DFT results

a (10-11)-oriented AlCa4Ga2 surface in R-3m (d_slab = 13.1 Å) was studied in r²SCAN, where its density of states within about 0.2 eV of the Fermi level equals 0.853 states/eV per atom. Within r²SCAN, Au3PdSr4Zn4 in Pm is found to have a mean distance from Pd to its 4 nearest neighbours of 2.691 Å and a mean distance from Au to its 4 nearest neighbours of 2.772 Å. CaSn2Te3 in P-3m1 was studied in GGA-PBEsol, where its lowest optical phonon at the zone centre (negative if imaginary) equals 54.17 cm⁻¹. Within HSE, B2CoO4 in C2/c (remark: not the ground state; doubtful) is found to have a computed widest gap near the Fermi level of 3.214 eV. A neutral Mn vacancy in Y3Mn2Ge7 in P2/m (24-atom cell) was studied in DFT-LDA, where its density of states within about 0.4 eV of the Fermi level equals 0.710 states/eV per atom, its spin polarisation near the Fermi level equals -1.90 %, its net spin moment of the cell equals 1.869 μB and its largest spin moment on one atom equals 1.855 μB. I substituting for Te (5-fold site) in Ge2SbTe4 in P-1 (1 in 20) was studied in r²SCAN, where its density of states within about 0.4 eV of the Fermi level equals 0.317 states/eV per atom. Within SOGGA, neutral antisite Zn on the vanadium sublattice in Ir3V2Zn in P4/mmm (24 atoms/cell) is found to have a density of states within about 0.4 eV of the Fermi level of 0.741 states/eV per atom. Within GGA-PBEsol, MnRh2Al in Fm-3m is found to have a net magnetic moment of 1.01 μB/atom. Within GGA-PBEsol, a freestanding sheet of S3SeTaW (remark: doubtful) is found to have a work function of 5.59 eV. a (10-10)-oriented In3Ir2Mg3Rh surface in P-62m (d_slab = 6.6 Å) was studied in HSE, where its density of states within about 0.2 eV of the Fermi level equals 0.323 states/eV per atom. Within HSEsol, Ti substituting for W (site 3 of 5) in W5GeSi9 in I4mm (20% Ti) is found to have a density of states within about 0.4 eV of the Fermi level of 0.158 states/eV per atom. ordered Ag2Te0.5Se2.5 in I4/m was studied in GGA-PBEsol, where its density of states within about 0.4 eV of the Fermi level equals 0.462 states/eV per atom. CoPd2Sc4Zn in R-3m was studied in BEEF-vdW, where its density of states within about 0.4 eV of the Fermi level equals 0.709 states/eV per atom. La substituting for Ca in Ca2Pt3CuGa4 in P-4m2 (1 in 8) was studied in GAM (remark: doubtful: it includes the strain energy of another functional's geometry), where its substitution energy equals -0.82 eV. Within PET-OMAD-S (machine-learned potential), a neutral C vacancy defect in CNTi3Zn in P-3m1 (48-atom supercell, referenced to the pure elements) is found to have a formation energy of 2.35 eV. Within r²SCAN, Ca4Ru4B3C in I4mm (remark: doubtful) is found to have a bulk modulus of 47 GPa.